Computed values

| Formula | Space group | Method | Result |
|---|---|---|---|
| Cs4PbSnBi4 | No. 23 | HSE06 | calculated electronic band gap 0.68 eV |
| Na2AgTaSe4 | No. 111 | r2SCAN+rVV10 | ρ 3.52 g/cm³; energy above the convex hull of competing phases 73 meV per atom; energy of cohesion 3.92 eV per atom |